First-principles data

compound  system  theory  remark  binding energy to the surface (negative if bound) [eV]  binding energy relative to ½ H₂ (negative = more stable than ½ H₂) [eV]
atomic H adsorbed on bare CoSi2(111), ending in a Si-Co-Si trilayer  coverage 0.91 per nm²  r²SCAN+rVV10  not checked against measurements  -2.95  -0.61